First-principles data

At the RPA@r2SCAN level, LaMnSi3 (I4mm) shows a formation enthalpy of -0.41 eV per atom.
According to HSE06 hybrid DFT, FeAlGa (Fdd2) has a formation enthalpy of 0.19 eV per atom.